First-principles data

amorphous-phase As$_{2}$Se$_{3}$, reaction As-As + H2 → As-H + H-As of one molecule with one As-As bond, at one 2.54 Å bond picked for a low transition state, with the attacked As bonded to 2 Se and 1 As, and the leaving As to 2 Se and 1 As at angles of 84° and 99° to the bond, with the molecule beside it, before it reacts by r2SCAN+rVV10 (remark: a learned potential made the glass) -> distance d between the As at the site of attack and the leaving As 2.53 Å, r(As_attacked–H_mol) for the molecule's attacking atom 6.16 Å, distance between the molecule's attacking and transferred hydrogen atoms 0.75 Å, d(As_leaving–H_transferred) 4.67 Å